According to r2SCAN ΔSCF on r2SCAN+rVV10 geometries, a surface O atom (bonded to 2 Hf; level with the adsorbate-free surface's top heavy atom) beside intact adsorbed SiMe2(NMe2)2 on clean m-HfO2(001) (adsorbed at a surface density of 0.95 × 10¹⁴ per cm²) (remark: its lab check passed, but had no case like this; the surface is metastable, as it has a lower form; a bond of the surface opens) has an O 1s BE (vs. E_vac of the adsorbate-free surface, one-point calibration to experiment) of 534.96 eV, an O 1s relative binding energy (substrate line set to zero) of -1.09 eV, an O 1s core-level shift excluding final-state screening, relative to the same line of the substrate of -1.06 eV and an O 1s core-level shift from the substrate line (final-state part only) of -0.03 eV.
At the PBEsol ΔSCF on r2SCAN+rVV10 geometries level, an O atom (in C3H7O2V; bonded to V) of the adsorbed product of the step O-VO(OiPr)2* + H → O-VO(OiPr)* + iPrOH (earlier: VO(OiPr)3 binds at O-H and loses OiPr as iPrOH) on α-cristobalite SiO2(101) with 4.9 single silanols per nm² (coverage 0.61 per nm²) (remark: its lab check passed, but had no case like this; the product may have lower forms) shows an O 1s BE (vs. E_vac of the adsorbate-free surface, one-point calibration to experiment) of 536.25 eV and an O 1s relative binding energy (substrate line set to zero) of -1.69 eV.